Calculated properties

We ran r2SCAN meta-GGA on Tl6Si2O7 (P-3) and found that its calculated density is 7.12 g/cc, its decomposition energy ΔE_d (compound minus competing phases) is -67 meV per atom and its cohesive energy (E_coh) is 4.50 eV atom⁻¹.

When the (001) surface of CrSb2S4Br (C2/m) is calculated with r2SCAN meta-GGA, the surface formation energy is 0.12 J/m².